First-principles data

With r²SCAN+rVV10, we obtain for a neutral Mo-on-Te antisite defect in hexagonal MoTe2 (+1% biaxial (0001) strain, 24-atom supercell, Mo-rich conditions) (remark: doubtful: it includes the strain energy of another functional's geometry) a formation energy of 4.0 eV. With r²SCAN+rVV10, we obtain for a neutral N interstitial in rocksalt ZrN (N-rich case, periodic cell with 32 atoms) (remark: doubtful: it includes the strain energy of another functional's geometry) a formation energy of 2.5 eV. With PBE, we obtain for a neutral Na-on-Pb antisite defect in Li4Na2HgPb (P4/mmm, No. 123) (32-atom cell, chemical potentials of the pure elements) (remark: doubtful: it includes the strain energy of another functional's geometry) a formation energy of 1.5 eV. Calculations on the neutral Si vacancy in AlNbCSi (R3m, No. 160) (28-atom cell, chemical potentials of the pure elements) with LDA (remark: doubtful: it includes the strain energy of another functional's geometry) yield a formation energy of 1.9 eV. Calculations on the neutral Al vacancy in Ga2AlAs3 (P21, No. 4) (24-atom cell, chemical potentials of the pure elements) with PET-OMAD-S+D3(BJ) (machine-learned potential) yield a formation energy of 3.5 eV. With PBEsol, we obtain for a neutral F interstitial in AlF3 (Pm-3m) (32-atom cell, F-rich) a formation energy of 1.6 eV. With PBEsol, we obtain for the neutral N vacancy in InN (F-43m, No. 216) (N-rich case, periodic cell with 32 atoms) a formation energy of 1.5 eV. Calculations on a neutral H interstitial in half-Heusler LaPtBi (F-43m) (24-atom cell, from the pure elements) with r²SCAN+D3(BJ) (remark: doubtful: it includes the strain energy of another functional's geometry) yield a formation energy of 0.7 eV.